Computed values

[r2SCAN ΔSCF on r2SCAN+rVV10 geometries] AlN(0001) with 75% NH2 and 25% NH3 on the top-layer Al sites, surface Al atom (bonded to 3 N, and to F of the adsorbate; 1.9 Å below the adsorbate-free surface's top heavy atom) beside reacted XeF2 (split into Xe (with no bond to the surface), F (with no bond to the surface) and F (on Al)), adsorbed at an areal density of 1.00/nm² (remark: its lab check passed, but had no case like this; the slab has an unscreened polarization field; the slab's own field lowers the top's lines by roughly 0.55 eV against the substrate's; its calibration, in a metal, may not carry over; other products may be lower): Al 2p3/2 binding energy (referenced to the vacuum level of the adsorbate-free surface, calibrated to one measured line) = 77.36 eV
[PBEsol ΔSCF on r2SCAN+rVV10 geometries] bare RuAl(110), Al atom (bonded to O and 2 C, and to 2 Ru of the surface) of intact adsorbed AlMe2(OiPr), coverage 1.00 per nm² (remark: its lab check passed, but had no case like this; its calibration, in a metal, may not carry over; at best metastable, as a reacted form is lower): binding energy E_b of the aluminum 2p3/2 level with respect to the Fermi energy after calibration to one experimental line = 72.67 eV
[PBEsol ΔSCF on r2SCAN+rVV10 geometries] pristine (0001) facet of α-phase Al2O3, surface Al atom (bonded to 3 O, and to Cl of the adsorbate; 0.5 Å above the adsorbate-free surface's top heavy atom) beside intact adsorbed BCl3, adsorbed at an areal density of 0.73/nm² (remark: its lab check passed, but had no case like this; its calibration, in a metal, may not carry over; at best metastable, as a reacted form is lower; a bond of the surface opens): Al 2p3/2 binding energy (referenced to the vacuum level of the adsorbate-free surface, calibrated to one measured line) = 79.42 eV
[r2SCAN ΔSCF on r2SCAN+rVV10 geometries] Ru(0001) with one hcp-bound O atom per four top-layer Ru atoms (2×2 periodicity), Al atom (in C3H9AlN; bonded to N, and to O and 2 Ru of the surface) of reacted AlH3(NMe3) (split into C3H11AlN (on O and Ru) and H (on Ru)), adsorbed at an areal density of 0.99/nm² (remark: its lab check passed, but had no case like this; its calibration, in a metal, may not carry over; other products may be lower): binding energy E_b of the aluminum 2p3/2 level with respect to the Fermi energy after calibration to one experimental line = 72.95 eV